Calculated properties

Ti6Fe5Ge in Immm, No. 71
functional: r²SCAN
atomic volume: 13.9 A^3/atom

TiPtZn2 in F-43m
functional: r²SCAN
average Bader charge of Ti: 1.44 e
average Bader charge of Pt: -1.68 e
average Bader charge of Zn: 0.12 e

Cu3Ag in P4/nmm, No. 129
functional: r²SCAN
unscreened Drude plasma frequency ħω_p: 8.77 eV
lowest bare plasma energy over all polarisations: 8.35 eV
Q_LSP (−ε′/ε″) at 633 nm: 1.8
total solar absorptance of an opaque surface: 18 %
luminous transmittance T_lum for a 10 nm thin film: 41 %
bandwidth of hyperbolic dispersion: 0.00 eV

EuMoON2 in P1, No. 1
functional: r²SCAN
Eu 5d orbital occupancy per atom: 1.0
band center ε_5d − E_F of occupied Eu states: -4.46 eV
Eu 4f orbital occupancy per atom: 6.6
band center ε_4f − E_F of occupied Eu states: -0.42 eV
Mo 4d orbital occupancy per atom: 3.8
band center ε_4d − E_F of occupied Mo states: -5.28 eV

YZr5Si5O20(PO4) in C222, No. 21
functional: r²SCAN
electron m* (∥ a): 4.9 m_0
b-axis electron effective mass: 6.1 m_0

La5ZnSe4 in I4/m, No. 87
functional: r²SCAN+rVV10
bandwidth of hyperbolic dispersion: 0.00 eV
mean ε2 over 800–2500 nm (interband only, no Drude term): 28

LaCuPCl in R-3m, No. 166
functional: r²SCAN+rVV10
electron band mass: 0.80 m_0

La3Ni2Zn2 in C2/m, No. 12
functional: r²SCAN
shear modulus of elasticity: 11.2 GPa
tensile modulus: 31.3 GPa
ν: 0.40
D_calc: 6.69 g/cm³
hydrostatic bulk modulus: 51.6 GPa
universal anisotropy: 2.6

AuPCl4 in P21/c, No. 14
functional: r²SCAN+rVV10
average Bader charge of Au: 0.17 e
average Bader charge of P: 2.00 e
average Bader charge of Cl: -0.54 e

CsTl2CuBr5 in I422
functional: r²SCAN+U+rVV10
Cs 5p orbital occupancy per atom: 6.0
occupied Cs 5p band center relative to the valence band maximum: -6.89 eV
Tl 6s orbital occupancy per atom: 1.9
occupied Tl 6s band center relative to the valence band maximum: -3.53 eV
Tl 6p orbital occupancy per atom: 0.9
Cu 3d orbital occupancy per atom: 9.5

Nd3Si2O8Cl in C2/c, No. 15
functional: r²SCAN
elastic modulus c44: 58.6 GPa
elastic modulus c55: 55.0 GPa
elastic modulus c66: 51.3 GPa
elastic modulus c15: -22.1 GPa
elastic modulus c25: -7.5 GPa
elastic modulus c35: -8.5 GPa

CdCoPu2O8 in Cmmm, No. 65
functional: r²SCAN+U
electron band mass: 3.50 m_0